HSE06 ΔSCF on r2SCAN+rVV10 geometries gives a C atom (in a molecule with no bond to the surface; bonded to 3 H and Si; one of 3 alike) of intact adsorbed SiMe3(NMe2) on a-SiO2 functionalized with OH at 4.1 groups/nm² (adsorbed at an areal density of 0.69/nm²) (remark: not checked against measurements; one small patch, and a learned potential made the glass; the surface is metastable, as it has a lower form) a C 1s core-level shift relative to C bonded to 3 H and one Si in gas-phase SiMe3(NMe2) of -0.24 eV.

ωB97M-V/SMD//B3LYP-D4 gives the aqueous cleavage of the Si-N bond of Si(SiH3)3-NHSiH3 (a cluster model of silicon-rich nitride) by F⁻ (3 added explicit waters, c(etchant) = 1 mol/L, along the associative path) (remark: this method missed its lab check; the vibrations don't confirm a saddle) a relative electronic energy of TS3 (Si-N scission, separated reactants set to zero) of 8.4 kJ/mol.

HSE gives Ni on Zr's site in monoclinic ZrO2 (P21/c) (charge +1, spin 1/2, about C1 symmetry, nucleus: O with 3 Zr at 2.05 to 2.19 Å, 2.83 Å from the atom with the most spin) (remark: a lower, rearranged state exists) an isotropic part of the ¹⁷O hyperfine tensor of -5.69 MHz, a ¹⁷O dipolar hyperfine coupling T (A∥ = a_iso + 2T) of -4.94 MHz, a ¹⁷O quadrupolar coupling constant CQ of 1.03 MHz, an asymmetry parameter η of 0.81, a spin density integrated over the atom's Voronoi cell of 0.026 electrons and a PAW-sphere s spin population of the atom of 0.001 electrons.

rev-vdW-DF2//r2SCAN+rVV10 gives the ligand transfer F* + Al(C2H5)3 → C2H5* + AlF(C2H5)2, which hands C2H5 to a top Hf atom (originally bonded to 6 F) on HfF4 in the amorphous phase (1.39 nm² surface cell) (remark: r2SCAN+rVV10 missed its lab check on barriers; a higher saddle may lie on the way; a lower path may exist; one site of one small amorphous model) an Ea from the adsorbed state of 0.31 eV, an apparent activation barrier relative to the separated reactants of -0.85 eV and a reverse activation energy from the adsorbed products of 0.68 eV.

ωB97X-D3(BJ) gives gaseous La(NH2)(NMe2)2⁻ (doublet, anion of: amidobis(dimethylamido)lanthanum) a shortest La–N bond length (central atom to ligand) of 2.340 Å, a longest center-to-ligand La–N distance of 2.355 Å, a smallest N–La–N bond angle of 107 ° and a largest nitrogen–lanthanum–nitrogen bond angle of 112 °.

RPBE//rev-vdW-DF2 gives the reaction SiH3Cl* → SiH2Cl* + H* on Ni/Si-terminated NiSi(111) precovered with 1.9 (Cp) per nm² (1.54 nm² cell) (remark: the surface itself rearranges; it binds differently on the clean surface; the clean surface's cell may differ in width; the clean surface's value is doubtful) a transition-state energy relative to that on the clean surface, both referenced to the gas phase of -0.08 eV.

r2SCAN+rVV10 predicts that the band of the antisymmetric W-F stretch of F bonded to W (mixed with the W-O stretch of OH bonded to Ga and W; the lower in wavenumber of 2 such; one mode per cell) at the reacting site before the step O-WF5* + H2O → O-WF4(OH)* + HF (earlier: WF6 binds at O-H and loses F as HF) on InGaZnO4 (amorphous, surface OH: 6.9 nm⁻²) (cell area 1.2 nm²) (remark: one small patch, and a learned potential made the glass) has a mean bond length ⟨r⟩ of the stretching bonds of 1.911 Å and a longitudinal Cartesian force constant between the bonded atoms of 17.3 eV/Å².

r²SCAN predicts that decohesion at a (01-12) layer of silicon atoms substituting for aluminum in Al2O3 (R-3c) (corundum-type structure, 2.05 Si per nm² or 1 per 2 primitive cells of the plane, neutral cell, cut between atomic planes 1.35 Å apart, with O outermost on both sides) has a decohesion energy without relaxation at a separation of 2.2 Å beyond the equilibrium interplanar spacing of 4.371 J/m² and an unrelaxed W_sep at large separation of 4.582 J/m².